formula, space group, theory, elastic-constant Debye temperature TD [K]
Ba2BiSbO4Cl2, "Amm2, No. 38", WC, 233.8
PdPt3, "Pm-3m, No. 221", r2SCAN meta-GGA, 242.5
Ni3Ir, "Pm-3m, No. 221", SevenNet-l3i5 (machine-learned potential), 398.0
BaCaSn2O6, Fm-3m, DFT (PBEsol), 533.1
B2AsN, "P-4m2, No. 115", DFT (PBEsol), 929.4
MgCdZn2O4, P3m1, DFT (PBE), 354.1
Ge4S2SeTe, Cm, DFT (PBEsol), 216.1
InGaS3, R3c, DFT (PBEsol), 297.7
Sc2TaNbO8, "P2, No. 3", SevenNet-0 (machine-learned potential), 477.7
InGa2AlO6, "R3, No. 146", SevenNet-l3i5 (machine-learned potential), 561.1
Rb2CdHgF6, "Fm-3m, No. 225", DFT (PBE), 226.8
In3PAsSb, Cm, DFT (PBEsol), 236.8
Na3Cl2Br, "P-6m2, No. 187", DFT (PBE), 214.7
Hf3Sn3O2, P-62m, MACE-MPA-0 (machine-learned potential), 273.8
RhNiAl2, "P4/mmm, No. 123", DFT (PBE), 475.6
SnSiGe2, "Cm, No. 8", PET-OMAD-S (machine-learned potential), 287.7